First-principles data

Task: estimate the r2SCAN+rVV10 result for O3 on As-dimer-terminated GaAs(100)-(2×2) with an H coverage of one per dimer (coverage 0.78 per nm², intact) (remark: at best metastable, as a reacted form is lower in r2SCAN+rVV10; a bond of the surface opens).
Answer: shortest bond from adsorbate O to surface Ga 2.07 Å, shortest bond from adsorbate O to surface As 1.88 Å and maximum adsorption-induced O–O bond length change 0.213 Å